Task: estimate the DFT-r2SCAN result for trigonal BaCaAg2Zn2 in P-3m1.
Answer: ρ × λ (worst axis) 40.0 ×10⁻¹⁶ Ω m²

Q: What does DFT-r2SCAN give for monoclinic SrCaGeS4 in P2_1/m?
A: The theoretical density is 3.21 g cm⁻³.